Simulation summary

When the gas-phase dissociative ionization e⁻ + ZnEt(nPr) → Zn(nPr)⁺ + C2H5 + 2 e⁻ is calculated with PBE0-D3(BJ)//ωB97X-D3(BJ) (remark: not checked against measurements), the thermochemical threshold energy at 0 K is 9.52 eV.
When Pt3Sc2Si2 (Pbam) (geometry optimized at the r²SCAN level, axis convention c < a < b) is calculated with r²SCAN + Boltzmann transport with a constant mean free path (remark: not checked against measurements), the transverse orbital magnetoresistance Δρ/ρ (averaged over three axes, with field times mean free path at 100 T nm) is 1.2 %, the transverse orbital magnetoresistance Δρ/ρ (averaged over three axes, with field times mean free path at 1000 T nm) is 41 %, the longitudinal orbital magnetoresistance Δρ/ρ (averaged over three axes, with field times mean free path at 100 T nm) is 0.22 % and the longitudinal orbital magnetoresistance Δρ/ρ (averaged over three axes, with field times mean free path at 1000 T nm) is 7.6 %.